Computed values

We ran DFT-r2SCAN on Ni₅CaSi₃(001) surface [#63] (remark: on (001), C next to Ca and Ni, O to Ca, Ni and Si) and found that its CO dissociation barrier relative to the adsorbed molecule at the r2SCAN level is 2.03 eV and its r2SCAN transition-state energy for CO dissociation is -0.26 eV.

We ran DFT-r2SCAN on Al₃NiHf₂(101̄1) surface [#166] (remark: on the Hf side of (10−11), C next to Al and Hf, O to Hf) and found that its CO dissociation barrier relative to the adsorbed molecule at the r2SCAN level is 1.01 eV.